First-principles data

compound	space group	theory	remark	net magnetization [Bohr magnetons per atom]
orthorhombic C1 V2	Pnnm	r2SCAN	-	0.00
orthorhombic Ca1 Mg1 O5 Rh2	Pnnm	r2SCAN	-	0.00
hexagonal B3 Fe1 Ni6	P63mc	PBEsol	the magnetic order is undecided	0.20
CuSO4	C2/c	r2SCAN+U	-	0.00
orthorhombic S1 Sb2 Se3 Sn1	Pnma	r2SCAN+rVV10	-	0.00
monoclinic N2 O6 Ti1	P21	r2SCAN+U+rVV10	-	0.00
tetragonal Mn4 O10 V1	P42/mnm	r2SCAN+U	-	0.00
monoclinic Al3 O6 Sc1	C2/c	r2SCAN	-	0.00
orthorhombic Cs2 Mn3 S4	Ibam	HSE06	-	0.00
orthorhombic Mn1 Nb2 S6 Ta9	Pma2	r2SCAN+rVV10	-	0.19
triclinic Mo1 N5 Nb1 Zr1	P-1	r2SCAN	-	0.00
Mn2(SO4)3	P-1	r2SCAN+U+rVV10	-	0.00